1. MgFePt<sub>2</sub> [P4/mmm], biaxial ε<sub>∥</sub> = -0.5%, (001) plane: DFT (LDA) magnetic moment 0.84 μB/atom